Within HSE06 ΔSCF on r2SCAN geometries, an O atom (neighbours Zn at 1.95 Å (which has 5 O), Zn at 2.00 Å (4 O), In at 2.05 Å (6 O); 3.69 Å from the defect) at an O vacancy holding one H (charge -1; as H on metal; the missing O was bonded to 1 In and 2 Zn; nearest metals Zn at 1.9 Å, In at 2.2 Å, Zn at 2.4 Å, Ga at 3.0 Å and Zn at 3.5 Å) in amorphous InGaZnO4 (remark: not checked against measurements; a learned potential made the glass; metals trap two of the electrons, and in HSE06 such forms are almost never as stable as charge +1; without the cell's charged background, about 0.2 eV higher per unit of positive charge) is found to have a core-level O 1s binding-energy shift (relative to its element's mean in the defect-free film) of -1.15 eV.
O-site F paired with Al-site C in α-Al2O3 (charge +2, atom: O with 1 C at 1.31 Å and 1 Al at 2.03 Å, 1.3 Å from the defect) was studied in PBEsol ΔSCF on r2SCAN geometries (remark: such values missed their lab check), where its core-level O 1s binding-energy shift (relative to the perfect crystal) equals 3.08 eV.